Crystal	Symmetry	Theory	Result
AlSi4C4N	R3m	r2SCAN+rVV10	electron effective mass in the lightest direction 0.32 m₀; effective electron mass mn* in the direction of largest mass 9.45 m₀; energy separation to the next conduction band at the CBM 0.95 eV; smallest splitting between the lowest and next conduction bands near the conduction band minimum 0.85 eV; magnitude of the exchange splitting of the conduction band edge 0.00 eV; lowest hole effective mass in any crystal direction 0.85 m₀
Ca2OCl2	Ibam	DFT (r2SCAN)	mean atomic volume 21.4 Å^3/atom
AlTi4Si2N8	R3m	DFT-PBEsol	bulk modulus 125 GPa
TiSnO3	R-3	hybrid DFT (HSE06)	mean atomic volume 17.4 Å^3/atom